## CdHg$_{2}$S$_{3}$ (Cc)
r2SCAN results
cell volume per atom: 25.8 Å3/atom

## Ru3Cu (Pmmm)
PET-OMAD-S (machine-learned potential) results
isotropic shear modulus μ (Hill approximation): 133.7 GPa
E$_{Hill}$: 345.2 GPa
isotropic Poisson ratio (VRH): 0.291
longitudinal sound speed in the polycrystalline material: 6.209 km/s
transverse acoustic velocity v$_{T}$ in polycrystalline form: 3.368 km/s
Θ$_{D}$ (elastic): 476.8 K

## Rh$_{2}$PtAl$_{3}$ (P4/mmm)
r2SCAN results
density of states N(E) averaged over approximately E$_{F}$ ± 0.2 eV: 0.413 states/eV per atom
orientationally averaged unscreened plasma frequency: 5.651 eV
Drude ħω_p (ab-plane component): 6.269 eV
c-axis Drude plasma frequency: 4.145 eV
orientation-averaged ρλ product: 11.14 10⁻¹⁶ Ω m²
resistivity–mean free path product in the basal plane: 8.633 10⁻¹⁶ Ω m²

## ZnSn$_{2}$ (C2/m)
HSE06 results
calculated E$_{g}$: 0.00 eV